* MoSi2 (moly disilicide) (space group I4/mmm), Ge randomly substituted for Si, 3.2 per 100 lattice sites, or 5% of the Si sites: DFT (PBEsol) typical d_NN(Ge–Ge) 5.15 Å, typical shortest Ge–Mo distance for each Ge atom 2.63 Å, typical shortest Ge–Si distance for each Ge atom 2.62 Å, typical d_NN(Mo–Mo) 3.18 Å, typical shortest Mo–Si distance for each Mo atom 2.59 Å, typical d_NN(Si–Si) 2.58 Å